formula	system	theory	remark	threshold defect concentration (lowering the lattice thermal conductivity at 300 K by 10%) [cm⁻³]	threshold defect concentration (lowering the lattice thermal conductivity at 300 K by 50%) [cm⁻³]
c-boron nitride	interstitial F atom, charge -1, no free-carrier scattering	HSE06 (partly with r2SCAN force constants) + T-matrix and Boltzmann transport	the same calculation in r2SCAN missed its lab check on dopants that give free carriers; the defect's scattering is probably a little low	4.6e+18	6.4e+19